DFT results

formula & symmetry & case & functional & result \\
\hline
Hf$_{2}$Ti$_{2}$SnS$_{10}$ & C2/m, monoclinic & two-dimensional crystal, 1-layer-thick film & rev-vdW-DF2 & valence band maximum below the vacuum level 6.58 eV \\
Nb$_{5}$Mo$_{4}$Ru (110) & P4/mmm, tetragonal & film 6.8 angstroms in thickness & DFT (r2SCAN) & E$_{surf}$ 2.81 J/m2 \\